DFT results

Compound & Space group & Theory & Phonon free energy at 50 K [meV per atom] & Phonon free energy at 100 K [meV per atom] & Phonon free energy at 200 K [meV per atom] & Phonon free energy at 298 K [meV per atom] & Phonon free energy at 600 K [meV per atom] & Phonon free energy at 1000 K [meV per atom] \\
\hline
B2MgO6Si & #148 & DFT-r2SCAN & 115 & 114 & 111 & 104 & 54 & -61 \\
Ca2MoO6Zr & #14 & r2SCAN+U & 62 & 60 & 52 & 35 & -53 & -226 \\
F7VY & #14 & r2SCAN+U & 55 & 53 & 41 & 21 & -78 & -267 \\
Ba2NiS5Zr & #36 & r2SCAN+rVV10 & 33 & 29 & 10 & -20 & -153 & -389 \\